## ZrCp(NMe2)3 adsorbed on bare Co(0001), coverage 0.68 per nm², intact
rev-vdW-DF2 results
shortest bond from adsorbate N to surface Co: 2.13 Å

## benzotriazole adsorbed on bare CoSi2(111), ending in a Si-Co-Si trilayer, coverage 0.91 per nm², intact
rev-vdW-DF2 results
shortest bond from adsorbate N to surface Co: 1.88 Å